Calculated properties

* Na3V5O14 (P31m): r²SCAN density ρ 2.96 g/cm³, energy relative to competing phases 51 meV/atom, atomization energy per atom 5.47 eV per atom
* GdAg2RhC16N12 (Pm): r2SCAN+rVV10 density ρ 2.82 g/cm³, energy relative to competing phases 553 meV/atom, atomization energy per atom 5.78 eV per atom
* Ni3GeB (Im-3): r²SCAN density ρ 7.83 g/cm³, energy relative to competing phases 220 meV/atom, atomization energy per atom 4.88 eV per atom, electronic density of states at the Fermi level N(EF) 0.52 per eV per atom
* CsTh4IrSi11 (P-6m2): r²SCAN density ρ 5.99 g/cm³, energy relative to competing phases 167 meV/atom, atomization energy per atom 5.31 eV per atom, electronic density of states at the Fermi level N(EF) 0.48 per eV per atom
* NiCuIn3 (P3m1): r2SCAN+rVV10 density ρ 8.62 g/cm³, energy relative to competing phases 17 meV/atom, atomization energy per atom 3.53 eV per atom, electronic density of states at the Fermi level N(EF) 0.20 per eV per atom
* CaGe (I41/amd): r²SCAN density ρ 3.78 g/cm³, energy relative to competing phases 41 meV/atom, atomization energy per atom 3.70 eV per atom, electronic density of states at the Fermi level N(EF) 0.43 per eV per atom
* Cd3AsCl3 (Pnma): r2SCAN+rVV10 density ρ 4.60 g/cm³, energy relative to competing phases 11 meV/atom, atomization energy per atom 2.53 eV per atom
* KSc24Te27 (P-62m): r2SCAN+rVV10 density ρ 5.28 g/cm³, energy relative to competing phases 40 meV/atom, atomization energy per atom 4.63 eV per atom, electronic density of states at the Fermi level N(EF) 0.59 per eV per atom